r²SCAN+SOC run on WMo2Al8 [C2/m], (100) surface, 13.5 Å film finished: work function = 4.08 eV
HISS run on La₄CoBi₂ [I4/mmm, #139], (1 0 0) face, 12.4 Å thick film finished: work function = 2.92 eV